gallium(III) nitride, point defect Fe_Ga, charge 0, spin 5/2, about C3v symmetry, nucleus: Ga with 4 N at 1.94 to 1.95 Å, 3.19 Å from the atom with the most spin, mean of 6 alike by DFT-HSE06 (remark: the sign means little, as η is near 1) => quadrupole coupling eQVzz/h of ⁶⁹Ga -1.86 MHz, field-gradient asymmetry η 0.99